DFT results

Experiment gives CdS (P63mc) an electron affinity of 4.5 eV (approximate value). When wurtzite CdS(11-20) (6.3 Å film) is calculated with revPBE, the EA is 3.94 eV. We ran GGA-PBE on α-CdSO4(100) (13.0 Å film) and found that its EA is 4.54 eV. When a two-dimensional structure of Zr2N2ClBr is calculated with HSEsol (remark: doubtful), the EA is 4.64 eV. When GeSi2N4(010) [P21/m, no. 11] (4.4 Å film) is calculated with GGA-PBEsol, the EA is 5.25 eV. When ordered In0.5Sc0.5N(11-20) [P3m1, no. 156] (7.1 Å film) is calculated with GGA-PBEsol, the EA is 3.30 eV. Measurements on AlAs (F-43m) find an electron affinity of 3.5 eV (300 K). We ran revPBE on wurtzite AlAs(10-10) (7.0 Å film) and found that its EA is 3.49 eV. When YCuOS(11-20) [R3m, no. 160] (5.7 Å film) is calculated with WC, the EA is 2.39 eV. We ran revPBE on a two-dimensional structure of Cr2O5 [Pmmn, no. 59] (2 layers) (remark: doubtful) and found that its EA is 5.68 eV. As measured, GaSe (phase not stated) has an electron affinity of 3.35 eV. We ran r2SCAN+D3(BJ) on a two-dimensional structure of γ-GaSe (4 layers) (remark: doubtful) and found that its EA is 3.93 eV. We ran GGA-PBEsol on the (10-11) surface of ilmenite CdTiO3 [R-3] (4.3 Å film) and found that its EA is 3.58 eV. We ran HSE06@PBE on Cd2CaSb2(10-11) [P-3m1, no. 164] (7.1 Å film) and found that its EA is 3.37 eV. We ran GGA-PBEsol on BiBe2I(11-20) [P3m1, no. 156] (10.3 Å film) (remark: doubtful: the cells may differ in a second way, such as a distortion that only some of them made, so their differences needn't come from the stated change) and found that its EA is 3.48 eV. When NbKS2(11-20) [P63/mmc, no. 194] (6.8 Å film) is calculated with HSE06@PBE (remark: doubtful: the step to a band edge, which was taken from another method's bands, may not hold here), the EA is 2.10 eV. We ran HSE06@PBE on Al3PAs2(010) [Imm2, no. 44] (18.0 Å film) and found that its EA is 4.17 eV. We ran HSE06 hybrid DFT on a two-dimensional structure of ordered Cd0.5Zn0.5Cl2 and found that its EA is 3.35 eV. We ran GGA-PBE on ordered Mg0.5Hg0.5O(11-20) [P3m1, no. 156] (6.7 Å film) and found that its EA is 4.10 eV. We ran PBE0@PBE on Zn3S2Se(11-20) [P3m1, no. 156] (7.7 Å film) and found that its EA is 2.94 eV. We ran r2SCAN meta-GGA on a sheet of WMoSe3Te [C2/m] (2 layers) and found that its EA is 3.66 eV. In experiments on SiO2 (phase not stated), the electron affinity is 0.9 eV. We ran r2SCAN+D3(BJ) on alpha-quartz SiO2(0001) (9.1 Å film) and found that its EA is 4.29 eV. We ran LDA+SOC on a two-dimensional structure of ordered GeSe0.5Te0.5 [P21/m, no. 11] (1 layer) and found that its EA is 3.95 eV. When ordered AlP0.5As0.5(11-20) [R3m, no. 160] (4.0 Å film) is calculated with GGA-PBE, the EA is 3.73 eV. When a two-dimensional structure of Bi4O4Cl3Br [Amm2, no. 38] (2 layers) is calculated with PBE+D3(BJ), the EA is 4.80 eV. We ran GGA-PBEsol on AlGaInSb3(100) [Imm2, no. 44] (11.1 Å film) and found that its EA is 4.14 eV. When a sheet of Pb5Ge3Se8 is calculated with r2SCAN meta-GGA (remark: doubtful), the EA is 2.86 eV. When AlGaB2N4(010) [Cm, no. 8] (7.1 Å film) is calculated with GGA-PBEsol, the EA is 3.23 eV. When a two-dimensional structure of ordered MgI0.75Br1.25 is calculated with r2SCAN+rVV10, the EA is 1.97 eV. We ran GGA-PBEsol on the (11-20) surface of CdSnS3 [R-3] (9.9 Å film) and found that its EA is 5.15 eV. When Ge2N2O(110) [Cmc21, no. 36] (19.7 Å film) is calculated with optB86b-vdW, the EA is 4.50 eV. When a two-dimensional structure of ordered Hf0.5Ti0.5Se2 is calculated with HSE06 hybrid DFT, the EA is 5.14 eV. We ran GGA-PBEsol on ordered Si1.5Ge0.5C(100) [C2, no. 5] (5.0 Å film) and found that its EA is 4.18 eV. We ran LAK on AlGaAsSb(11-20) [P3m1, no. 156] (4.2 Å film) and found that its EA is 3.61 eV. We ran revPBE+D3(BJ) on a two-dimensional structure of 6R-PbI2 (3 layers) and found that its EA is 3.59 eV.